isolated F adatom on an h-BN monolayer | r2SCAN+rVV10 | nearest N neighbor distance in the transition-state geometry of the most favorable hop: 2.08 Å | adatom z coordinate at the saddle point of the easiest hop, with the clean surface's topmost atom at z = 0: 1.96 Å | net Bader charge at the saddle point of the lowest-energy hopping path: -0.46 e | absolute value of the Hirshfeld-projected spin moment on the adatom, easiest-hop TS: 0.50 Bohr magnetons